At the OFR2 level, rhombohedral Ag1 Cs3 K2 Sb2 in R-3m (-3% biaxial strain parallel to (0001)) shows a strain energy of 10.29 meV per atom and an average of the two in-plane principal stresses (tension taken as positive) of -1.435 GPa. At the MACE-MPA-0 (machine-learned potential) level, monoclinic nickel tungstate in P2/c (+0.75% biaxial strain parallel to (010)) (remark: not the ground state) shows a strain energy of 1.012 meV per atom and an average of the two in-plane principal stresses (tension taken as positive) of 1.896 GPa. At the r2SCAN level, CdHgZn2Se4 in P-42m (+3% shear strain between [110] and [001]) shows a strain energy of 2.055 meV per atom and a shear component of the stress tensor of 0.853 GPa. According to WC, trigonal Al3 Ga1 N2 P2 in P3m1 (+3% biaxial strain parallel to (0001)) has a strain energy of 16.67 meV per atom and an average of the two in-plane principal stresses (tension taken as positive) of 5.544 GPa. According to r2SCAN, hexagonal ordered In1.5Al0.5O3 in P-6m2 (+1.6% [11-20] uniaxial strain, lateral dimensions fixed) has a strain energy of 2.299 meV per atom and a σ (uniaxial, tension positive) of 4.177 GPa. According to r2SCAN+SOC, monoclinic As1 In1 S1 in P2_1/m (uniaxially strained by +0.8% along [100]) has a strain energy of -0.185 meV per atom and a σ (uniaxial, tension positive) of -0.056 GPa. According to AM05, NaBi2TaO6 in R3 (-3% biaxial strain in the (10-10) plane) has a strain energy of 8.323 meV per atom and an average of the two in-plane principal stresses (tension taken as positive) of -3.180 GPa. At the PBEsol level, Cd4SSe2Te in R3m (-1% biaxial strain in the (10-10) plane) shows a strain energy of 1.228 meV per atom and an average of the two in-plane principal stresses (tension taken as positive) of -0.698 GPa. According to r2SCAN, orthorhombic Ba1 O7 Te2 Zn1 in Ama2 (-3% biaxial strain parallel to (001)) has a strain energy of 17.21 meV per atom and an average of the two in-plane principal stresses (tension taken as positive) of -6.753 GPa. According to PBEsol, chalcopyrite ZnSnN2 in I-42d (+0.5% biaxial strain in the (001) plane) has a strain energy of 0.335 meV per atom and an average of the two in-plane principal stresses (tension taken as positive) of 0.796 GPa. At the r2SCAN+rVV10 level, hexagonal Mo2 Se2 Te4 W1 in P-6m2 (-4.5% biaxial strain parallel to (0001)) shows a strain energy of 60.60 meV per atom and an average of the two in-plane principal stresses (tension taken as positive) of -9.466 GPa. At the PET-OMat-S (machine-learned potential) level, rhombohedral Ga3 Gd1 O6 in R3 (uniaxially strained by -1.2% along [0001]) shows a strain energy of 0.887 meV per atom and a σ (uniaxial, tension positive) of -2.081 GPa. According to MACE-MPA-0+D3(BJ) (machine-learned potential), columbite-type tin dioxide ([010]–[100] shear strain: +1.8%) has a strain energy of 1.354 meV per atom and a shear component of the stress tensor of 1.995 GPa. According to rigid-ion Morse (force field), monoclinic Mg3 O8 Si2 Zn1 in Cm (uniaxially strained by +3% along [001]) has a strain energy of 5.869 meV per atom and a σ (uniaxial, tension positive) of 6.582 GPa. According to PET-OMat-S (machine-learned potential), monoclinic Ba2 Pb1 Se4 Sr1 in P2/m ((001) biaxial strain, ε_∥ = +2.25%, ε_⊥ = 0) has a strain energy of 8.964 meV per atom and an average of the two in-plane principal stresses (tension taken as positive) of 1.802 GPa. At the PET-MAD-S 1.6 (machine-learned potential) level, zircon-type LuVO4 in I41/amd (+2.4% uniaxial strain along [001]) shows a strain energy of 5.485 meV per atom and a σ (uniaxial, tension positive) of 5.564 GPa.